DFT results

Calculations on Y₂NiRh₃Ge₄ (P-4m2) with r2SCAN yield a saturation magnetization of 0.033 T and a spin polarization at the Fermi level of 2 %.
Calculations on RbNaCe2S4 (Imma) with r2SCAN+rVV10 yield a saturation magnetization of 0.11 T.
Calculations on K₄EuSi₃O₉ (Ama2) with r2SCAN yield a saturation magnetization of 0.31 T.
With r2SCAN, we obtain for Co₂TaIn (Fm-3m) a saturation magnetization of 0.41 T and a spin polarization at the Fermi level of 99 %.
Calculations on Cr₂PaSbO₈ (I-4m2) with r2SCAN+U yield a saturation magnetization of 0.29 T.
Calculations on Fe₂Pd₅Pt₂ (C2/m) with r2SCAN yield a saturation magnetization of 0.80 T and a spin polarization at the Fermi level of -48 %.
Calculations on Cs₄RbZn₃F₁₂ (Im-3m) with r2SCAN yield a saturation magnetization of 0.034 T and a spin polarization at the Fermi level of -100 %.
Calculations on CaNbRu (P4/nmm) with r2SCAN yield a saturation magnetization of 0.067 T and a spin polarization at the Fermi level of -3 %.
With r2SCAN+rVV10, we obtain for K6VP4 (P63mc) a saturation magnetization of 0.034 T and a spin polarization at the Fermi level of -100 %.
Calculations on Ni₂RhIr (Cm) with r2SCAN yield a saturation magnetization of 0.38 T and a spin polarization at the Fermi level of -5 %.
With r2SCAN, we obtain for LiGdCu₂P₂ (P-3m1) a saturation magnetization of 0.90 T and a spin polarization at the Fermi level of 61 %.
Calculations on Ca₂PuTiN₄ (P2/m) with r2SCAN yield a saturation magnetization of 0.44 T and a spin polarization at the Fermi level of 84 %.
With r2SCAN, we obtain for PbFCl-type EuBrF a saturation magnetization of 1.26 T.
Calculations on TlCdMoF₆ (P-31c) with r2SCAN+U yield a saturation magnetization of 0.21 T.
Calculations on CrSnGeO₆ (P4₂nm) with r2SCAN+U yield a saturation magnetization of 0.25 T.
With r2SCAN+U+rVV10, we obtain for CsV₂Br₈ (P-1) a saturation magnetization of 0.094 T and a spin polarization at the Fermi level of 100 %.
With r2SCAN, we obtain for YScMgCo (P4mm) a saturation magnetization of 0.14 T and a spin polarization at the Fermi level of 84 %.
Calculations on VPt5Ge (P4/mmm) with r2SCAN yield a saturation magnetization of 0.14 T and a spin polarization at the Fermi level of 51 %.
With r2SCAN, we obtain for WMnRhIr (Pmmm) a saturation magnetization of 0.42 T and a spin polarization at the Fermi level of -2 %.
Calculations on CsRb2RuCl6 (R-3m) with r2SCAN+rVV10 yield a saturation magnetization of 0.033 T.
With r2SCAN, we obtain for La₃Cu₃Au (Imm2) a saturation magnetization of 0.038 T and a spin polarization at the Fermi level of -14 %.
With r2SCAN+U, we obtain for RbTl₂PuF₆ (P2₁/c) a saturation magnetization of 0.27 T.
Calculations on HfAg2 (I4/mmm) with r2SCAN yield a saturation magnetization of 0.075 T and a spin polarization at the Fermi level of 4 %.
With r2SCAN+U, we obtain for Y2VO5 (C2/c) a saturation magnetization of 0.10 T.
With r2SCAN, we obtain for NaTl2GdF6 (I4/m) a saturation magnetization of 0.47 T.
With r2SCAN, we obtain for Gd2Co12P7 (P-6) a saturation magnetization of 1.08 T and a spin polarization at the Fermi level of 76 %.
Calculations on NiRhO₄ (Cmmm) with r2SCAN+U yield a saturation magnetization of 0.011 T and a spin polarization at the Fermi level of -32 %.
Calculations on V2O3(OH)2 (C2/m) with r2SCAN+U+rVV10 yield a saturation magnetization of 0.27 T.
With r2SCAN, we obtain for Ba₂NpO₂(PO₄)₂ (C2/m) a saturation magnetization of 0.050 T.
Calculations on Pu₄Cl₅F₄ (I4/m) with r2SCAN yield a saturation magnetization of 1.05 T and a spin polarization at the Fermi level of 100 %.
Calculations on Fe₅Pt₆Ga (Immm) with r2SCAN yield a saturation magnetization of 1.26 T and a spin polarization at the Fermi level of -52 %.
With r2SCAN+rVV10, we obtain for Ba₄PdP (C2/m) a saturation magnetization of 0.026 T and a spin polarization at the Fermi level of 33 %.